compound; space group; system; lab value; method; result
orthorhombic InYSr; Pnma; -; -; r²SCAN; "density 4.69 g/cm³; energy above competing phases 27 meV/atom; cohesive energy 3.23 eV/atom"
triclinic W₃CuY₄Sr₈O₂₄; P1̄; -; -; r2SCAN+U+rVV10; "density 6.20 g/cm³; energy above competing phases 35 meV/atom"
tetragonal PbPd₅As; P4/mmm; -; -; GGA-PBEsol; "density 11.81 g/cm³; energy above competing phases -13 meV/atom; states at Fermi level 0.40 per eV per atom"
orthorhombic AlYO₃; Pnma; -; density = 5.35 g/cm³ (orthorhombic perovskite); r²SCAN; "density 5.35 g/cm³; energy above competing phases -2 meV/atom; cohesive energy 6.88 eV/atom"
hexagonal BeNaAs; P6₃/mmc; -; density = 3.16 g/cm³ (Ni2In type, directly measured density); r2SCAN+rVV10; "density 3.21 g/cm³; energy above competing phases -115 meV/atom; cohesive energy 3.22 eV/atom"
rhombohedral InGeTe₃; R3̄; -; -; r2SCAN+rVV10; "density 5.95 g/cm³; energy above competing phases -26 meV/atom; cohesive energy 3.11 eV/atom"
cubic Al₁₆Pd₇Zr₆; Fm3̄m; -; -; r²SCAN; "density 6.05 g/cm³; energy above competing phases -25 meV/atom; cohesive energy 4.95 eV/atom; states at Fermi level 0.26 per eV per atom"
Mn3Co2RuAs3; Amm2; -; -; r²SCAN; "density 8.19 g/cm³; energy above competing phases 46 meV/atom; cohesive energy 4.09 eV/atom; states at Fermi level 0.48 per eV per atom"
monoclinic Ga₃SiCN₃; Pm; -; -; r²SCAN; "density 5.48 g/cm³; energy above competing phases 52 meV/atom; cohesive energy 4.99 eV/atom"
V2PtN; P63/mmc; -; -; r²SCAN; "density 11.14 g/cm³; energy above competing phases 71 meV/atom; cohesive energy 5.90 eV/atom; states at Fermi level 0.64 per eV per atom"
tetragonal Ir₂Sc₃; I4/mcm; -; -; r²SCAN; "density 9.26 g/cm³; energy above competing phases 43 meV/atom; cohesive energy 6.17 eV/atom; states at Fermi level 0.60 per eV per atom"
monoclinic Bi₅Sc₆Te; C2/m; -; -; r²SCAN; "density 7.43 g/cm³; energy above competing phases 9 meV/atom; cohesive energy 4.08 eV/atom; states at Fermi level 0.26 per eV per atom"
rhombohedral Sc₂O₃; R3̄c; -; "Sc2O3 (Ia-3): cohesive energy = 7.07 eV per atom (heats of formation); Sc2O3 (cubic, Ia-3): density = 3.864 g/cm³ (298 K)"; r²SCAN; "density 3.93 g/cm³; energy above competing phases 38 meV/atom; cohesive energy 7.12 eV/atom"
tetragonal Ga₅Mn₂Hf; I4/mmm; nonmagnetic calculation; -; r²SCAN; "density 9.12 g/cm³; cohesive energy 3.40 eV/atom; states at Fermi level 0.992 per eV per atom"
Mo₆SnSe₈ Chevrel phase; -; -; -; GGA-PBEsol; "density 7.23 g/cm³; energy above competing phases 56 meV/atom; states at Fermi level 0.50 per eV per atom"
tetragonal Zr₃Sr₄O₁₀; I4/mmm; -; -; r²SCAN; "density 5.19 g/cm³; energy above competing phases 40 meV/atom; cohesive energy 6.58 eV/atom"